Computed values

Q: What does r2SCAN+rVV10 give for a C atom (bonded to 3 H and C) of intact adsorbed butanal on Ru(0001) surface with a 1/4 ML p(2×2) oxygen adlayer in hcp hollow sites (coverage 0.99 per nm²)?
A: The C-H bond distance is 1.09 Å, the C–C bond length is 1.52 Å and the height along the surface normal, measured from the adsorbate-free slab's topmost heavy atom is 2.6 Å.

Task: estimate the r2SCAN+rVV10 result for a C atom (in C2H5O; bonded to 2 H, O and C) of reacted EtOH (split into C2H5O (on Al) and H (on N)) on pristine AlN (10-10) facet (coverage 1.08 per nm²) (remark: other products may be lower).
Answer: C-H bond distance 1.10 Å, C-O bond distance 1.40 Å, C–C bond length 1.53 Å and height along the surface normal, measured from the adsorbate-free slab's topmost heavy atom 2.6 Å

Q: What does r2SCAN+rVV10 give for a C atom (in C8H22HfN3; bonded to 3 H and C; one of 4 alike) of the adsorbed product of the step O-Hf(NEt2)3* + NH3 → O-Hf(NH2)(NEt2)2* + HNEt2 (earlier: Hf(NEt2)4 binds at O-H and loses NEt2 as HNEt2) on α-cristobalite SiO2(101) with 4.9 single silanols per nm² (coverage 0.61 per nm²) (remark: the product may have lower forms)?
A: The C-H bond distance is 1.09 Å, the C–C bond length is 1.52 Å and the height along the surface normal, measured from the adsorbate-free slab's topmost heavy atom is 1.6 Å.

Q: What does r2SCAN+rVV10 give for a C atom (bonded to 3 H and C; one of 3 alike) of intact adsorbed dicobalt hexacarbonyl tert-butylacetylene on bare a-InGaZnO$_{4}$ surface (coverage 0.86 per nm²) (remark: one small patch, and a learned potential made the glass)?
A: The C-H bond distance is 1.09 Å, the C–C bond length is 1.53 Å and the height along the surface normal, measured from the adsorbate-free slab's topmost heavy atom is 4.2 Å.

Q: What does HSE06 at r2SCAN's lattice give for a C self-interstitial next to a H interstitial defect in 4H-SiC (4H polytype, charge 0, Cs symmetry)?
A: The C-H bond distance at the defect site is 1.097 Å.

Q: What does r2SCAN+rVV10 give for a C atom (bonded to 2 H, O and C; C-O 1.50 Å, C-C 1.50 Å) of intact adsorbed Si(OEt)4 on bare Si(100), with buckled dimers (p(2×2)) (coverage 0.85 per nm²) (remark: at best metastable, as a reacted form is lower)?
A: The C-H bond distance is 1.09 Å and the height along the surface normal, measured from the adsorbate-free slab's topmost heavy atom is 1.3 Å.

Q: What does r2SCAN+rVV10 give for a C atom (bonded to 3 H and Ga) of intact adsorbed GaMe on bare Cu(111) (coverage 1.14 per nm²)?
A: The C-H bond distance is 1.09 Å, the C-Ga bond distance is 1.94 Å and the height along the surface normal, measured from the adsorbate-free slab's topmost heavy atom is 3.8 Å.

Task: estimate the r2SCAN+rVV10 result for a C atom (bonded to H and 2 C; the 2nd highest in binding energy of 3 such; one of 6 alike) of gaseous triphenylbismuth (BiPh3) (isolated molecule).
Answer: C-H bond distance 1.08 Å and C–C bond length 1.39 Å

Task: estimate the r2SCAN+rVV10 result for a C atom (in CH3In; bonded to 3 H and In) of reacted InMe3 (split into CH3In (on Rh) and 2 × CH3 (on Rh)) on bare Rh(111) (coverage 1.01 per nm²) (remark: other products may be lower).
Answer: C-H bond distance 1.09 Å, C-In bond distance 2.15 Å and height along the surface normal, measured from the adsorbate-free slab's topmost heavy atom 4.3 Å

Q: What does r2SCAN+rVV10 give for a C atom (bonded to H and 2 C, and to Ir of the surface) of intact adsorbed hexafluoroacetylacetone (enol) on bare Ir(111) (coverage 0.98 per nm²)?
A: The C-H bond distance is 1.09 Å, the min. C-C bond distance is 1.44 Å, the maximum C–C bond length is 1.49 Å, the adsorbate–substrate bond distance d(C–Ir) is 2.16 Å and the height along the surface normal, measured from the adsorbate-free slab's topmost heavy atom is 2.2 Å.

Q: What does r2SCAN+rVV10 give for a C atom (bonded to H, C and S; one of 2 alike) of gaseous thiophene (isolated molecule)?
A: The C-H bond distance is 1.08 Å, the C–C bond length is 1.37 Å and the C-S bond distance is 1.71 Å.

Task: estimate the r2SCAN+rVV10 result for a C atom (in C2H5; bonded to 2 H and C, and to Si of the surface) of reacted AlEt3 (split into C4H10Al (on Ge) and C2H5 (on Si)) on clean p(2×2)-reconstructed Si$_{0.5}$Ge$_{0.5}$(100) surface with asymmetric dimers (coverage 0.82 per nm²) (remark: one random arrangement of the alloy; other products may be lower).
Answer: C-H bond distance 1.10 Å, C–C bond length 1.53 Å, adsorbate–substrate bond distance d(C–Si) 1.89 Å and height along the surface normal, measured from the adsorbate-free slab's topmost heavy atom 1.4 Å

Task: estimate the r2SCAN+rVV10 result for a C atom (in C8H11O2Si; bonded to 3 H and O; one of 2 alike) of the adsorbed product of the step O-H* + SiPh(OMe)3 → O-SiPh(OMe)2* + MeOH on hydroxyl-covered (0001) face of alpha-Al$_{2}$O$_{3}$ bearing 15.3 bridged OH groups per square nanometre (coverage 0.73 per nm²) (remark: the product may have lower forms).
Answer: C-H bond distance 1.09 Å, C-O bond distance 1.42 Å and height along the surface normal, measured from the adsorbate-free slab's topmost heavy atom 2.8 Å

Q: What does r2SCAN+rVV10 give for a C atom (bonded to 3 H and Ga; one of 3 alike) of intact adsorbed GaMe3 on β-Si$_{3}$N$_{4}$(0001) slab terminated by 6.0 NH$_{2}$ and 6.0 NH per square nanometer of surface (coverage 0.67 per nm²)?
A: The C-H bond distance is 1.09 Å, the C-Ga bond distance is 1.99 Å and the height along the surface normal, measured from the adsorbate-free slab's topmost heavy atom is 2.4 Å.

Task: estimate the r2SCAN+rVV10 result for a C atom (bonded to 3 H and C; one of 4 alike) of intact adsorbed Zr(NEtMe)4 on clean CoSi$_{2}$(111) surface with Si–Co–Si trilayer termination (coverage 0.91 per nm²).
Answer: C-H bond distance 1.09 Å, C–C bond length 1.52 Å and height along the surface normal, measured from the adsorbate-free slab's topmost heavy atom 3.1 Å

Task: estimate the r2SCAN+rVV10 result for a C atom (bonded to 3 H and C) of intact adsorbed EtSH on pristine GaAs (110) facet (coverage 0.74 per nm²).
Answer: C-H bond distance 1.09 Å, C–C bond length 1.52 Å and height along the surface normal, measured from the adsorbate-free slab's topmost heavy atom 3.4 Å

Q: What does r2SCAN+rVV10 give for a C atom (in C5HF6O2; bonded to H and 2 C) of reacted hexafluoroacetylacetone (enol) (split into C5HF6O2 (on Mo) and H (on O)) on Mo(110), with half a layer of O in threefold hollows (2×1) (coverage 0.89 per nm²) (remark: other products may be lower)?
A: The C-H bond distance is 1.08 Å, the C–C bond length is 1.38 Å and the height along the surface normal, measured from the adsorbate-free slab's topmost heavy atom is 2.4 Å.

Task: estimate the r2SCAN+rVV10 result for a C atom (in C9H24HfN3; bonded to 3 H and C; one of 3 alike) of the adsorbed product of the step O-H* + Hf(NEtMe)4 → O-Hf(NEtMe)3* + HNEtMe on hydroxylated monoclinic HfO2(-111), with 2.3 terminal OH and 2.3 bridging OH per nm² (coverage 0.76 per nm²) (remark: the product may have lower forms).
Answer: C-H bond distance 1.09 Å, C–C bond length 1.53 Å and height along the surface normal, measured from the adsorbate-free slab's topmost heavy atom 3.6 Å

Q: What does r2SCAN+rVV10 give for a C atom (bonded to 3 H and C) of gaseous butanethiol (BuSH) (isolated molecule)?
A: The C-H bond distance is 1.09 Å and the C–C bond length is 1.52 Å.

Task: estimate the r2SCAN+rVV10 result for a C atom (in C2H5S; bonded to 3 H and C) of reacted EtSH (split into C2H5S (on Ga) and H (on O)) on beta-Ga$_{2}$O$_{3}$ (010) (clean surface) (coverage 0.73 per nm²) (remark: the surface is metastable, as it has a lower form; other products may be lower).
Answer: C-H bond distance 1.09 Å, C–C bond length 1.52 Å and height along the surface normal, measured from the adsorbate-free slab's topmost heavy atom 3.3 Å

Q: What does r2SCAN+rVV10 give for a C atom (bonded to 2 H, O and C) of intact adsorbed BuOH on pristine TiN (100) facet (coverage 0.86 per nm²)?
A: The C-H bond distance is 1.10 Å, the C-O bond distance is 1.44 Å, the C–C bond length is 1.51 Å and the height along the surface normal, measured from the adsorbate-free slab's topmost heavy atom is 3.1 Å.

Task: estimate the r2SCAN+rVV10 result for a C atom (in C10H10Ru; bonded to H, 2 C and Ru; one of 8 alike) of reacted RuCp2 (rearranged) on clean NiSi(010) surface (indexed in Pnma with b as the shortest axis) (coverage 0.89 per nm²) (remark: the thin slab distorts; the surface is metastable, as it has a lower form; other products may be lower).
Answer: C-H bond distance 1.08 Å, min. C-C bond distance 1.42 Å, maximum C–C bond length 1.43 Å, C-Ru bond distance 2.16 Å and height along the surface normal, measured from the adsorbate-free slab's topmost heavy atom 3.5 Å